{"formula": "WRh3Ga2", "sg": "P4/mmm, #123", "xc": "r2SCAN", "mean net atomic charge of W from Bader analysis [e]": 0.80, "mean net atomic charge of Rh from Bader analysis [e]": -0.69, "mean net atomic charge of Ga from Bader analysis [e]": 0.63}
{"formula": "CaAg2Al2", "sg": "P4/nmm, #129", "xc": "r2SCAN", "mean net atomic charge of Ca from Bader analysis [e]": 1.41, "mean net atomic charge of Ag from Bader analysis [e]": -1.69, "mean net atomic charge of Al from Bader analysis [e]": 0.98}
{"formula": "BaPd2H4", "sg": "I41/a", "xc": "r2SCAN", "mean net atomic charge of Ba from Bader analysis [e]": 1.38, "mean net atomic charge of Pd from Bader analysis [e]": -0.08, "mean net atomic charge of H from Bader analysis [e]": -0.31}
{"formula": "Y3RuCu", "sg": "Pmmn, #59", "xc": "r2SCAN", "mean net atomic charge of Y from Bader analysis [e]": 1.34, "mean net atomic charge of Ru from Bader analysis [e]": -2.45, "mean net atomic charge of Cu from Bader analysis [e]": -1.58}